First-principles data

Formula  Symmetry  Case  Method  Remark  Result  experiment
(100) orthorhombic PtTiSi₂ surface  Pmn2₁, no. 31  4.0 Å slab  RPBE  -  vacuum work function 4.30 eV  -
(101̄0) trigonal AlCrTiC surface  P3̄m1, no. 164  10.3 Å slab  PBEsol  doubtful  vacuum work function 3.55 eV  -
monoclinic Mg₂CaI₆  C2/m, no. 12  nanosheet, 2 monolayers  PBE+D3  -  ionisation energy 6.38 eV  -
GeSi2N4  Imma  -  PET-OMAD-S (machine-learned potential)  -  formation enthalpy -0.78 eV atom⁻¹  -
AlB2-type YB2  P6/mmm  under -1% of biaxial strain in the (0001) plane  PBE  -  density of states N(E) averaged over approximately EF ± 0.4 eV 0.352 states/eV per atom  -
hexagonal ScMg₂  P6₃/mmc, no. 194  -  LDA  -  density of states N(E) averaged over approximately EF ± 0.4 eV 1.084 states/eV per atom  -
L11 CuNi  R-3m  (11-20) surface, 7.4 Å film  EAM (force field)  -  surface energy 2.78 J/m2  -
cubic potassium tantalate  Pm3̄m, no. 221  neutral vacant tantalum site, supercell size: 35 atoms  r2SCAN  -  average outward breathing displacement of the defect's nearest neighbours 0.133 Å; maximum displacement of a host atom from its unrelaxed position 0.173 Å  -
orthorhombic Ru₂PSb  Pmn2₁, no. 31  neutral antimony antisite on the ruthenium site (11-fold site), supercell size: 32 atoms  PBE  -  density of states N(E) averaged over approximately EF ± 0.4 eV 0.522 states/eV per atom  -
Al3V3N8  R3  -  PBEsol  -  a 9.699 Å; lattice parameter c 5.855 Å  -
Re₂HfS₃Se₃  -  nanosheet  PBEsol  doubtful  conduction band minimum below the vacuum level 4.61 eV  -
SnGe₃N₂Br₂  -  nanosheet  HSEsol  -  calculated band-gap energy 1.33 eV  -
Li2Cr3TeO8  R-3m  W substituting for Cr, 1 in 6  PBEsol  -  net μ_spin per cell 13.99 μB; maximum spin magnetic moment on a single atom 2.798 μB  -
(0001) trigonal BiAlV surface  P3₁12, no. 151  4.8 Å slab  PBE  -  vacuum work function 3.92 eV  -
InAl3As4  Cm  (010) surface, 4.1 Å film  HSE06@PBE  -  calculated min. direct gap 2.679 eV  -
trigonal Al₂Ga₆P₇As  P3m1, no. 156  neutral phosphorus antisite on the gallium site (site 2 of 6), pure-element reservoirs, 48-atom supercell  PBEsol  -  defect formation enthalpy ΔHf 2.54 eV  -
hexagonal MoW₃Se₈  P6̄m2, no. 187  neutral vacant selenium site (site 1 of 4), pure-element reservoirs, 36-atom supercell  MACE-MPA-0+D3(BJ) (machine-learned potential)  -  defect formation enthalpy ΔHf 3.07 eV  -
monoclinic Sb₄SSeTe₄  Pm, no. 6  nanosheet, 2 monolayers  HSE06@PBE  doubtful  conduction band minimum below the vacuum level 4.91 eV  -
monoclinic SnGeSSe₃  Cm, no. 8  nanosheet, 2 monolayers  HSE06@PBE  -  calculated band-gap energy 0.89 eV  -
PtAs2  Pa-3  Ir substituting for Pt, 1 in 8  r2SCAN  doubtful  substitutional energy 0.28 eV  -
trigonal NiCo₂Si₆  P3̄m1, no. 164  arsenic at the silicon position (next to 4 Co), doped with 16.7% arsenic  AM05  -  density of states N(E) averaged over approximately EF ± 0.4 eV 0.215 states/eV per atom  -
sellaite (magnesium fluoride)  -  neutral hydrogen interstitial, supercell size: 24 atoms  LDA  -  calculated largest energy gap near the Fermi level 3.344 eV; calculated HOMO-LUMO energy gap ΔEHL 1.523 eV  undoped MgF2 (P42/mnm): band gap 12.2 eV
HfTa2C3  Immm  (001) surface, 19.2 Å film  r2SCAN  -  vacuum work function 4.17 eV  -
monoclinic Cd₃MgO₄  Pm, no. 6  -  r2SCAN  -  mean interatomic distance between cadmium and its 4 nearest neighbouring atoms 2.201 Å  -
(112̄0) trigonal silver indium sulfide surface  P3m1, no. 156  8.2 Å slab  PBEsol  -  surface energy 0.22 J/m2  -
(101̄0) MgZn2-type Re₂Y surface  -  14.1 Å slab  PBE  -  calculated band-gap energy 0.00 eV  bulk Re2Y (C14, P63/mmc): band gap 0 eV (a metal, no gap)
cubic Zr₄CN₃  Pm3̄m, no. 221  -  rSCAN  doubtful: it includes the strain energy of another functional's geometry  formation enthalpy -1.81 eV atom⁻¹  -
(100) tetragonal Al₂GaPAs₂ surface  I4̄m2, no. 119  6.0 Å slab  PBE  -  mean nearest-neighbour (NN) spacing 2.420 Å; slab thickness d between the centres of the outermost atoms 4.556 Å; minimum distance between any two atoms 2.360 Å  -
monoclinic Cd₂MgSeTe₂  Cm, no. 8  -  r2SCAN  -  minimum distance between any two atoms 2.562 Å  -
(101̄0) 1T-nickel ditelluride surface  P3̄m1, no. 164  16.6 Å slab  PBEsol  -  mean nearest-neighbour (NN) spacing 2.520 Å; slab thickness d between the centres of the outermost atoms 15.19 Å; minimum distance between any two atoms 2.492 Å  -
boron subarsenide (B₆As)  -  silicon at the boron position (next to 6 B), sublattice concentration 1/24  MACE-MPA-0 (machine-learned potential)  -  substitutional energy 1.34 eV  -
(110) zinc-blende gallium phosphide surface  -  9.7 Å slab  PBE  -  conduction band minimum below the vacuum level 4.28 eV  electron affinity 3.45 eV (single crystal, (110) face, cleaved surface, approximate preliminary value, photoemission)